First-principles data

According to r2SCAN, manganese gallium germanide (Mn6GaGe) in P4/mmm, no. 123 (biaxial ε_∥ = +1%, (100) plane) has a cell volume per atom of 13.5 Å3/atom.